First-principles data

compound; space group; case; functional; remark; result
ordered Sc0.125Al0.875N; Cm; P at an interstitial site (P_i), alloy with an ordered atomic arrangement; HSE; "a lower state may be missing; this method missed its lab check on levels"; "zero-phonon line for hole capture in charge state -1 3.55 eV; Franck–Condon shift for hole capture at charge -1 1.46 eV; free-to-bound emission peak (radiative hole capture, initial q = -1) 2.08 eV; free-to-bound emission linewidth at 300 K (hole capture in charge state -1) 0.72 eV"
alpha-Al2O3; -; Gd substituting for Al (GdAl); r²SCAN with HSE06 band edges + a polaron self-interaction correction; -; "zero-phonon line for electron capture in charge state +1 6.84 eV; relaxation energy for electron capture in charge state +1 1.60 eV; avg. phonon energy (e⁻ capture at q = +1) 84 meV; Huang–Rhys factor (lower bound) for electron capture in the +1 charge state 19.1; classical energy barrier to non-radiative electron capture by the defect in charge state +1 4.30 eV; emission bandwidth at 300 K for electron capture by a center of charge +1 0.90 eV"
MgAl2O4 spinel; Fd-3m; Be on Al's site; r²SCAN with HSE06 band edges + a polaron self-interaction correction; this method missed its lab check on levels; "zero-phonon line for electron capture in charge state 0 4.85 eV; relaxation energy for electron capture in charge state 0 1.35 eV; avg. phonon energy (e⁻ capture at q = 0) 77 meV; Huang–Rhys factor (lower bound) for electron capture in the 0 charge state 17.4; classical energy barrier to non-radiative electron capture by the defect in charge state 0 2.28 eV; emission bandwidth at 300 K for electron capture by a center of charge 0 0.80 eV"
ZnTe; F-43m; B on Te's site; HSE; -; "zero-phonon line for electron capture in charge state -1 1.29 eV; relaxation energy for electron capture in charge state -1 0.32 eV; avg. phonon energy (e⁻ capture at q = -1) 32 meV; Huang–Rhys factor (lower bound) for electron capture in the -1 charge state 10.1; classical energy barrier to non-radiative electron capture by the defect in charge state -1 0.74 eV; luminescence peak if a centre of charge -1 captures an electron radiatively 0.97 eV"